* ZnInGaO4 (zinc indium gallium oxide) in R3m, Ce at the Ga position, ordered model, q = +1: HSE (remark: its small supercell probably lowers the symmetry) on-site force constant of Ce (softest direction) 23.5 eV/Å², on-site force constant of Ce (intermediate direction) 23.5 eV/Å², on-site force constant of Ce (stiffest direction) 24.5 eV/Å²